Cs2HgS2 in Pbam, +1.2% biaxial strain in the (010) plane / DFT (PBEsol) / longest Cs bond length in the first coordination shell: 4.578 Å / strain component in the direction normal to (010): -1.096 %
CsGeI₂Br in Pmmm, no. 47 / DFT (PBEsol) / longest Cs bond length in the first coordination shell: 4.819 Å
CdCsClI₂ in Pmmm, no. 47, -1% isotropic strain within the (010) plane / DFT (PBE) / longest Cs bond length in the first coordination shell: 4.442 Å / strain component in the direction normal to (010): 0.594 %
Ni₃Cs₂P₂I₂ in Fmm2, no. 42, -0.5% isotropic strain within the (100) plane / DFT (PBEsol) / longest Cs bond length in the first coordination shell: 3.860 Å / strain component in the direction normal to (100): 0.357 %
cesium palladium fluoride (CsPd₂F₅) in Imma, no. 74, +2.25% isotropic strain within the (001) plane / DFT (PBE) / longest Cs bond length in the first coordination shell: 3.321 Å / strain component in the direction normal to (001): -2.221 %
Cs-Na-Cd-Bi compound CsNaCd₈Bi₆ in Pmmm, no. 47, -0.75% isotropic strain within the (001) plane / DFT (PBE) / longest Cs bond length in the first coordination shell: 4.872 Å / strain component in the direction normal to (001): 1.063 %
Cs2Ge2Cl3Br3 in Cm, +1.2% biaxial strain in the (001) plane / DFT-LDA / longest Cs bond length in the first coordination shell: 3.850 Å / strain component in the direction normal to (001): -0.271 %
cesium lead tin iodide (CsPbSnI₅) in Fmmm, no. 69, ε_[010] = -0.5%, uniaxial / DFT (PBE) / longest Cs bond length in the first coordination shell: 4.261 Å / mean transverse strain ε_trans: 0.112 %
Sn₂Cs₂Br₃I₃ in Cmmm, no. 65, ε_[100] = -1.5%, uniaxial / DFT (PBEsol) / longest Cs bond length in the first coordination shell: 4.896 Å / mean transverse strain ε_trans: 0.180 %
cesium bismuth bromide (Cs₃Bi₂Br₉) in P3̄m1, no. 164, ε_[11̄00] = +4.5%, uniaxial / DFT (PBEsol) (remark: doubtful) / longest Cs bond length in the first coordination shell: 4.184 Å
cesium rubidium iron arsenide (CsRbFe₄As₄) in Cmmm, no. 65 / DFT (PBE) / longest Cs bond length in the first coordination shell: 3.755 Å
CsNbWO6 in Imma, +3% biaxial strain in the (100) plane / DFT (PBEsol) / longest Cs bond length in the first coordination shell: 3.855 Å / strain component in the direction normal to (100): -1.230 %